{"compound": "RuAsSe", "space_group": "P21/c, No. 14", "system": "(010) slab, 9.1 Å slab", "method": "revTPSS", "remark": "doubtful: it includes the strain energy of another functional's geometry", "E_surf [J m⁻²]": 1.24}
{"compound": "Ta2SnO6", "space_group": "C2/m, No. 12", "system": "(010) slab, 7.7 Å slab", "method": "HISS", "remark": "doubtful: it includes the strain energy of another functional's geometry", "E_surf [J m⁻²]": 0.59}
{"compound": "MgLa2Y", "space_group": "P4mm, No. 99", "system": "(110) slab, 5.2 Å slab", "method": "r2SCAN", "E_surf [J m⁻²]": 0.81}
{"compound": "NaMoF6", "space_group": "Fm-3m, No. 225", "system": "(001) slab, 8.4 Å slab", "method": "PBEsol", "E_surf [J m⁻²]": 0.07}
{"compound": "ScAgF4", "space_group": "P21/c, No. 14", "system": "(110) slab, 9.7 Å slab", "method": "r2SCAN", "E_surf [J m⁻²]": 0.50}
{"compound": "SrCaSi", "space_group": "F-43m", "system": "(110) surface, 5.2 Å film", "method": "vdW-DF-C09", "remark": "doubtful: it includes the strain energy of another functional's geometry", "E_surf [J m⁻²]": 0.79}
{"compound": "NaCd2InS4", "space_group": "I-42m, No. 121", "system": "(100) slab, 9.0 Å slab", "method": "HISS", "remark": "doubtful: it includes the strain energy of another functional's geometry", "E_surf [J m⁻²]": 0.61}
{"compound": "CsSnS3", "space_group": "P-1, No. 2", "system": "(110) slab, 10.8 Å slab", "method": "r2SCAN", "E_surf [J m⁻²]": 0.18}
{"compound": "BaV2CoO8", "space_group": "P-3, No. 147", "system": "(10-10) slab, 13.4 Å slab", "method": "r²SCAN+rVV10", "remark": "doubtful: the cells may be in different spin or electronic states, so their differences needn't come from the stated change", "E_surf [J m⁻²]": 0.28}
{"compound": "MoCr3Rh4", "space_group": "I4/mmm, No. 139", "system": "(100) slab, 7.5 Å slab", "method": "r2SCAN", "remark": "not the ground state; doubtful: it includes the strain energy of another functional's geometry", "E_surf [J m⁻²]": 2.41}
{"compound": "ZrNbMn2", "space_group": "P4/mmm, No. 123", "system": "(110) slab, 6.5 Å slab", "method": "MACE-MPA-0 (machine-learned potential)", "E_surf [J m⁻²]": 1.81}
{"compound": "ZrMoSi", "space_group": "Pnma, No. 62", "system": "(100) slab, 3.5 Å slab", "method": "PET-OMat-S (machine-learned potential)", "E_surf [J m⁻²]": 2.44}
{"compound": "RbAg3Te2", "space_group": "C2/m", "system": "(110) surface, 4.3 Å film", "method": "HISS+SOC", "remark": "doubtful: it includes the strain energy of another functional's geometry", "E_surf [J m⁻²]": 0.25}
{"compound": "Co2Cu3Al2", "space_group": "R3m, No. 160", "system": "(11-20) slab, 5.2 Å slab", "method": "SevenNet-l3i5 (machine-learned potential)", "E_surf [J m⁻²]": 1.52}
{"compound": "ZrAuGa", "space_group": "F-43m, No. 216", "system": "(110) slab, 8.8 Å slab", "method": "r²SCAN+SOC", "remark": "doubtful: it includes the strain energy of another functional's geometry", "E_surf [J m⁻²]": 1.91}
{"compound": "BaSnNb2O8", "space_group": "C2/m, No. 12", "system": "(100) slab, 4.5 Å slab", "method": "r2SCAN", "E_surf [J m⁻²]": 1.54}